First-principles data

| Formula | Case | Method | Remark | Increase in resistance-area product over the clean boundary [fΩ m²] | Areal resistance [fΩ m²] | Electron reflection coefficient R (mean) [%] | Landauer conductance per unit area [×10¹⁵ S/m²] |
|---|---|---|---|---|---|---|---|
| Co at the Σ9 (221)[1-10] symmetric tilt grain boundary in fcc Ir | substituting for Ir, 1.13 solute atoms per nm² | LDA + Landauer transport | the same calculation in r2SCAN missed its lab check on pure metals' clean boundaries; what a magnetic solute adds depends strongly on the functional; may not be converged | 0.026 | 0.631 | 55.6 | 0.8808 |